First-principles data

ordered Cd0.5Hg0.5I2 (P-4m2, no. 115)
functional: PBE0
calculated largest gap near EF: 3.208 eV
calculated occupied-unoccupied gap: 3.208 eV

IrNiSi2(100) (Pmn2_1, no. 31), 6.9 Å film
functional: r2SCAN meta-GGA
surface energy σ: 2.18 J m-2

Zr4Al2CN (P-3m1), neutral Zr vacancy (next to 3 C), 32-atom cell
functional: DFT-LDA
electronic DOS in a window of about ±0.4 eV centered on the Fermi energy: 0.510 states/eV per atom

Al5Ga3P7Sb (Cm)
functional: GGA-PBE
V/N: 21.9 A^3/atom

ordered Si0.5Ge0.5 (P2_1/m, no. 11), substitutional As on the Ge site (next to 3 Ge and 1 Si), under +2% of biaxial strain in the (001) plane ({110} on the underlying cubic axes), 1 in 16
functional: PET-OMat-S (machine-learned potential)
substitution energy: 0.23 eV

Al16Pt7Ti6 (Fm-3m, no. 225)
functional: GGA-PBE
formation energy per atom: -0.81 eV/atom

C (Fd-3m, no. 227)
functional: rSCAN
calculated bandgap: 4.35 eV
experiment: band gap = 5.5 eV (diamond, 300 K)

Ge3C (R3m)
functional: GGA-PBEsol
formation energy per atom: 0.56 eV/atom